First-principles data

A Ga atom (bonded to 4 O; 2.76 Å from the defect) at an O vacancy holding one H (charge +1; as H on metal; the missing O was bonded to 3 Ga; nearest metals Ga at 1.8 Å, Ga at 1.9 Å, Ga at 2.8 Å, Ga at 3.5 Å and Ga at 3.7 Å) in Ga-Zn-O in the amorphous phase (Ga:Zn at. ratio 2:1) was studied in r2SCAN (remark: not checked against measurements; a learned potential made the glass; includes a lasting rearrangement of the glass; without the cell's charged background, about 0.2 eV higher per unit of positive charge; with the core hole its sign may differ), where its initial-state gallium 1s core-electron binding energy minus its mean value in the film without defects equals 0.04 eV and its initial-state chemical shift of the Ga 1s XPS binding energy from the same atom's defect-free value equals -0.03 eV.
regular Si-O bond near the a-Al₂O₃/a-SiO₂ interface (0.4 Å into the amorphous Al2O3 from interface 1, total charge 0, reaction: Si-O + HF → Si-F + H-O) was studied in r2SCAN (remark: one path at one site in one model; an end point may not be fully relaxed; not checked against measurements), where its E_IS relative to neutral site + HF(g) equals -0.45 eV, its transition-state energy relative to the isolated neutral site and gas-phase HF equals 1.49 eV and its energy of the final state with respect to the neutral site plus free HF equals 0.70 eV.
Within rev-vdW-DF2, the band of the rock of PH2 bonded to Ge (one mode per cell) at the reacting site after the step PH3(g) → PH2* + H* (at the two atoms of one dimer (bare Ge and bare Ge)) on Ge(001)-2×1 surface without adsorbates (computational cell 2.6 nm² in area) (remark: the product may have lower forms) is found to have a vibrational frequency in the harmonic approximation of 645 1/cm.
Lithium replacing aluminum (LiAl) in Ni₂Al₃ (space group P-3m1, No. 164) (most favorable crystallographically distinct site) was studied in PBEsol on r2SCAN geometries (remark: not checked against measurements), where its heat of solution of lithium (references: bulk Li and bulk Al) equals 1.39 eV.
an m-ZrO₂ (001) slab in vacuum (P21/c, 6 cation layers) (2 × 1 lateral supercell, no passivation, Ga_Zr ×2 and V_O ×1 per 54 Å² cell, dopants in the mid-slab layers) was studied in one-shot HSE06 on r2SCAN+rVV10 orbitals and geometries (remark: not checked against measurements; the doped film is only metastable; the k-mesh can miss a band edge), where its ionization energy of the surface with the higher vacuum level equals 8.84 eV, its surface ionization potential on the side where the vacuum level lies lower equals 8.77 eV, its electron affinity of the surface with the higher vacuum level equals 3.46 eV, its EA (lower-vacuum-level face) equals 3.40 eV and its calculated bandgap (counting any surface states) equals 5.4 eV.
the gas-phase dissociative ionization e⁻ + Se(NHMe)(NEtMe) → Se(NEtMe)⁺ + NHMe + 2 e⁻ was studied in ωB97M-V//ωB97X-D3(BJ) (remark: not checked against measurements), where its thermodynamic energy threshold E_thr at 0 K equals 9.61 eV.
The band of the C-H stretch of CH2 bonded to C and two Mo (the lower in wavenumber of 2 such; one mode per cell) at the reacting site after the step Et* → CH2=CH2* + H* (earlier: Et is adsorbed alone) on bare Mo(110) (1.1 nm² cell) was studied in rev-vdW-DF2 (remark: the product may have lower forms), where its avg. bond length (stretching bonds) equals 1.137 Å.
Within r2SCAN+rVV10 on rescaled rev-vdW-DF2 geometries, outward migration of O at the Si-terminated (021) surface of C49-TiSi₂ (axes a < c < b, the most weakly bound atom of an adsorbed layer of 9.8 O atoms/nm² (8 per cell), with the others left on the surface, from its most stable site up to 2.37 Å deep to that on the surface) (remark: not checked against measurements; the real surface would probably be partly covered by its own adatoms; the layer reconstructs the surface, and other reconstructions may be lower; a whole plane shifted sideways, so it may depend on the slab's size; metastable, as a structure with another adatom moved lies over 1 eV lower; the highest saddle may be that of a move along the surface; not the effective barrier, as the route passes a lower minimum that would trap the atom) is found to have a saddle-point energy relative to the initial site, ZPE not included of 0.36 eV.
Hf(NH3)Cp2Cl2 adsorbed on Hf/N-terminated HfN(100) was studied in r2SCAN+rVV10//rev-vdW-DF2 (remark: the same calculation in rev-vdW-DF2 missed its lab check; some starts fell apart, so it may be short-lived), where its energy of formation from Hf(s), CH₄(g), HCl(g), NH₃(g) and H₂(g) equals 5.27 eV.
A metal with a share of the trapped electrons at an O vacancy holding one H (charge -1; with two electrons trapped on metals) in a-In–Ga–Zn–O with cation ratio In:Ga:Zn = 1:4:1 was studied in LAK on r2SCAN geometries (remark: such values missed their lab check, which had only other elements; a learned potential made the glass; some sites may ionize in a larger cell; some sites include a lasting rearrangement of the glass; most sites are probably less stable than at charge +1), where its mean absolute nuclear quadrupole coupling constant C_Q of indium-115 across 11 sites where that atom is indium equals 270 MHz, its ¹¹⁵In C_Q magnitude (min. of 11 In sites) equals 102 MHz, its largest absolute ¹¹⁵In quadrupole coupling constant C_Q among 11 sites where the atom is In equals 525 MHz, its ¹¹⁵In NQCC (C_Q) magnitude scatter (1σ, N = 11 In sites) equals 123 MHz, its mean absolute ¹¹⁵In NQCC (C_Q) for the 5 sites with 4 O in the first coordination shell equals 296 MHz and its mean absolute ¹¹⁵In NQCC (C_Q) for the 3 sites with 5 O in the first coordination shell equals 211 MHz.
The band of the Si-O stretch of OH bonded to Si (mixed with the bend of OH bonded to Si; motion of the slab's own bonds; one mode per cell) at the reacting site before the step O-Hf(OMe)3* + H2S → O-Hf(OMe)2(SH)* + MeOH (earlier: Hf(OMe)4 monomer binds at O-H and loses OMe as MeOH) on α-cristobalite SiO₂(101) surface with 4.9 single silanol groups per nm² (computational cell 1.6 nm² in area) was studied in PBEsol (remark: such values missed their lab check in r2SCAN+rVV10), where its vibrational frequency in the harmonic approximation equals 989 1/cm.
An O atom (bonded to 1 Zr at 2.07 Å and 2 Hf at 2.17 to 2.19 Å; 4.1 Å from the defect's centre; 4.3 Å into the amorphous Hf0.5Zr0.5O2 from the SiO2/Hf0.5Zr0.5O2 interface nearest the channel's upper face) at interstitial H (charge -1; 4.7 Å into the amorphous Hf0.5Zr0.5O2 from the SiO2/Hf0.5Zr0.5O2 interface nearest the channel's lower face) in a stack of Hf₀.₅Zr₀.₅O₂/SiO₂ (IL)/Si(001) was studied in r2SCAN ΔSCF on HSE06 geometries (remark: atoms' shifts narrowly missed their lab check; one small model of the interface; without the defect, a final state kept from drawing electrons into an empty level), where its defect-induced shift in the O 1s binding energy of the same atom equals -0.14 eV.
tantalum at the coincidence-lattice interface between the (001) faces of Cu and TiN (1 solute per 0.83 nm², 13:9 surface unit cell match, twist angle 33.7°, TiN strain 1.5% and 1.5%) was studied in RPBE (remark: not checked against measurements; an idealized interface, with no sites tried inside the TiN), where its E_seg at the most favorable segregation site, relative to a substitutional site in bulk Cu (negative if bound) equals -1.42 eV.
The germanium–hafnium complex (GeAl–HfAl) in aluminum nitride (charge +1, spin 1/2, about C1 symmetry, nucleus: Ge with 4 N at 1.91 to 1.94 Å, part of the defect and with the most spin) was studied in DD-PBE0 on HSE06 geometries (remark: this charge is never the stable one; the isotropic part lacks core polarization), where its a_iso(⁷³Ge) equals -119 MHz and its ⁷³Ge axial hyperfine parameter b (defined by A∥ = a + 2b) equals -9.11 MHz.
silicon carbide (space group F-43m, No. 216) (under hydrostatic tension) was studied in r2SCAN, where its elastic strain energy per atom at an average linear strain of 12% equals 674.6 meV/atom, its elastic strain energy per atom at an average linear strain of 14% equals 868.4 meV/atom, its elastic strain energy per atom at an average linear strain of 16% equals 1072.7 meV/atom, its elastic strain energy per atom at an average linear strain of 18% equals 1284.0 meV/atom and its elastic strain energy per atom at an average linear strain of 20% equals 1499.3 meV/atom.
A substrate-free layer, 0.79 nm thick, parallel to the (0001) plane of cobalt (space group P6₃/mmc, No. 194) (4 atomic layers thick, top surface covered by an ordered nitrogen overlayer at 9.6 atoms nm⁻²) was studied in PBEsol, where its N height above the topmost atom of the film equals 0.98 Å and its shortest N–Co adsorbate–substrate distance equals 1.73 Å.
Te on O's site in alpha-Al2O3 (space group R-3c) (net spin 1 μB at charge +5 and 0 μB at charge +4, in a metastable form at charge +4) was studied in DD-r2SCAN (remark: it has rearranged away from the named sites; an unsure charge correction; such values missed their lab check), where its E_em^vert (e⁻ capture, initial q = +5) equals 5.87 eV, its optical ionization energy (vertical) for electron detrapping from charge +4 equals 8.61 eV, its vertical photoluminescence energy for hole capture at charge +4 equals 1.54 eV and its vertical valence-band-to-defect transition energy, initial charge +5 equals 4.28 eV.
The vacancy–hydrogen complex (V_O–Hᵢ) in ordered Hf₀.₅Zr₀.₅O₂ (space group Pc, No. 7) (at an O site coordinated by 2 Hf and 2 Zr (mean distance 2.19 Å), magnetic moment 0 μB in charge state -1 and 1 μB in charge state -2, metastable configuration in charge state -2) was studied in DD-r2SCAN (remark: such values missed their lab check), where its reorganisation energy λ for q = -1, starting at the q = -2 equilibrium geometry equals 0.89 eV, its Huang–Rhys factor for lattice relaxation after the charge-state change -2 → -1, evaluated in charge state -1 equals 24, its effective vibrational energy ħΩ of the charge -1 state along the -1/-2 configuration coordinate equals 29 meV and its effective vibrational energy ħΩ of the charge -2 state along the -1/-2 configuration coordinate equals 27 meV.
Within DD-r2SCAN + one-dimensional multiphonon theory with HSE06 coupling, the gallium–vacancy complex (GaZn–VZn) in zinc oxide (total magnetization (μB): 1 for q = 0, 0 for q = -1) (remark: the carrier changes its orbital on the way; such values missed their lab check badly, and real capture can be far faster) is found to have a σ_n (direct multiphonon, 300 K, q = 0) of 1.4e-19 cm².
the aqueous In–As oxidation reaction between Cl₂ and the In(OH)₂(H₂O)–AsH₂ molecular cluster model of InAs (pathway other than the lowest located, oxidation via two or more elementary steps, 3 additional waters treated explicitly, 1 molar etchant) was studied in ωB97M-V/C-PCM//B3LYP-D4 (remark: this method missed its lab check; rough, as a constrained structure stands in for a saddle; the metal has fewer neighbors than in many solids, so may react far more easily than its film; the metal may hold too few waters; ωB97M-V's barriers on metals are below measured ones), where its ΔG‡(25 °C, largest rise from reactants or any earlier minimum) equals 17.7 kJ/mol.
B substituted at the Ta position in non-crystalline Cu₅₀Ta₅₀ (averaged over the different sites) was studied in r2SCAN (remark: not checked against measurements; a learned potential made the glass; other atoms move most in some hops; some hops don't start from their lowest state; only 1 site gave a value; sites were chosen for an easy hop of the host's atom), where its ΔE‡ for the hop into a neighboring Ta vacancy equals 0.53 eV.
Within r2SCAN + Landauer transport, Cu at the Co site of the Σ3 (112) symmetric tilt grain boundary about [1-10] in fluorite CoSi₂ (number of solute atoms per unit GB area = 2.89 nm⁻²) (remark: this method missed its lab check on pure metals' clean boundaries; the solute changed the boundary's structure; may not be converged) is found to have a solute-induced increase in specific grain boundary resistance of -0.41 fΩ m², a resistance-area product of 1.29 fΩ m², a R̄ of 51.2 % and a G/A (Landauer) of 0.3959 ×10¹⁵ S/m².
Within optB86b-vdW on r2SCAN geometries, yttrium diffusion by exchange with a vacancy in Mo₃Al (space group Pm-3n, No. 223) (replacing molybdenum, with a molybdenum-site vacancy as its partner) (remark: the same calculation in r2SCAN missed its lab check) is found to have an activation energy of diffusion at a fixed vacancy concentration of 2.81 eV.
Co-for-Ni substitution at the CSL interface of NiAl(110) and 3C-SiC(111) (Si-terminated) (preferred site, area per solute 1.16 nm², surface cell ratio 10:14, relative rotation 10.9°, residual SiC strain 1.4% / -0.6%) was studied in r2SCAN (remark: an idealized interface, with no sites tried inside the SiC), where its V_Vor(Co solute) equals 12.9 Å³.
Boron at an interstitial site (Bᵢ) in vanadium disilicide (space group P6₂22, No. 180) was studied in RPBE (remark: not checked against measurements), where its formation energy above that of the most favorable B site, at the Si-rich extreme where the formation energy of a native defect falls to zero equals 0.41 eV.
Within RPBE//r2SCAN+rVV10, the ligand transfer F* + SiI(CH3)3 → I* + SiF(CH3)3, which hands I to the added Al atom (originally bonded to 5 F) on α-AlF₃(01-12) plus one AlF₃ unit (periodic surface cell, 1.92 nm² in area) (remark: r2SCAN+rVV10 missed its lab check on barriers; a higher saddle may lie on the way; a lower path may exist; the barrier may be largely the molecule's release from another site) is found to have an energy barrier from the adsorbed state of 1.94 eV, an energy of the transition state relative to the isolated reactants of 1.97 eV and a reverse activation energy from the adsorbed products of 1.67 eV.
Within DLPNO-CCSD(T)/CBS//B3LYP-D4 plus ωB97M-V/SMD solvation, OH⁻ attack on a SiF₃-N(CH₃)SiH₃ cluster representing SiCN with Si–N bond rupture in aqueous medium (3 extra explicit H2O, [etchant] = 1 M, associative pathway) (remark: this method missed its lab check; in ωB97M-V/SMD it lies below a neighboring minimum, so is no barrier from that side) is found to have a ΔG(separated reactants → H-transfer TS3) at 25 °C of -20.2 kJ/mol and a ΔG‡ of TS4 (Si–N bond scission) measured from the separated reactants at 25 °C of -42.9 kJ/mol.
An O atom (bonded to 4 In; 3.95 Å from the defect) at interstitial H (charge +1; as a hydroxyl; nearest metals Ga at 2.3 Å, In at 2.6 Å, In at 2.8 Å, Ga at 3.1 Å and In at 3.2 Å) in a-In–Ga–Zn–O with cation ratio In:Ga:Zn = 2:1:1 was studied in LAK on r2SCAN geometries (remark: such values missed their lab check; a learned potential made the glass; includes a lasting rearrangement of the glass), where its ¹⁷O C_Q equals -1.30 MHz.
Vacancy-assisted diffusion of substitutional sulfur on oxygen sites in zircon-type hafnium silicate (path: the lowest for long-range travel, charge 0) was studied in DD-r2SCAN (remark: not checked against measurements), where its diffusion barrier equals 4.36 eV, its activation volume for migration (positive when the barrier increases with pressure) equals 3.5 Å³, its ∂E_m/∂ε_biax in the (001) plane, tensile strain positive equals -162 meV/%, its min. dE_m/dε over orientations (uniaxial stress ∥ [100], tensile ε > 0) equals -267 meV/% and its largest (most positive) strain coefficient of the migration energy among orientations, under uniaxial tension along [100] equals 114 meV/%.
Within r2SCAN molecular dynamics, the recoil ejection of Zn(OH2) from the surface of rearranged form of amorphous InGaZnO4 with OH, then modified (added HF: 5.2 per nm²) (kick along the outward normal to the group Zn(OH2) as a whole, which has 2 Zn-O and 2 Zn-F bonds to the surface and whose Zn lies 2.09 Å below the highest atom, 1.16 nm² cell at 0 K, one trajectory after a recoil of 14.45 eV, the departing fragment being the kicked atoms with any ligands that hung on them, less any that have broken away) (remark: may be off, as the trajectory didn't conserve energy well; a learned potential made the glass) is found to have a height of the departing fragment above its starting position at 94.3 fs of 3.51 Å, a height of the departing fragment above its starting position at 126.86 fs of 4.01 Å, a height of the departing fragment above its starting position at 177.81 fs of 4.51 Å and a height of the departing fragment above its starting position at 235.62 fs of 5.00 Å.
the dissociation of SiFI₂* into SiFI* and I* on the Si-terminated HfSi(210) surface (lattice parameters b < c < a) was studied in rev-vdW-DF2, where its stretched Si-I bond length in the TS geometry (bond breaking) equals 3.38 Å, its magnitude of the imaginary frequency at the transition state in the rigid-slab approximation equals 63 1/cm, its transition-state net Bader charge of the adsorbate equals -0.82 e and its ZPVE correction to the forward barrier height equals -0.01 eV.
The tungsten–oxygen complex (W_Hf–Oᵢ) in monoclinic hafnium oxide (charge -1, spin 1/2, about C1 symmetry, nucleus: Hf with 7 O at 2.03 to 2.32 Å, 3.4 Å from the atom with the most spin, mean of 2 alike) was studied in DD-PBE0 on HSE06 geometries, where its spin-up minus spin-down electron count in the atom's Voronoi cell equals 0.002 electrons.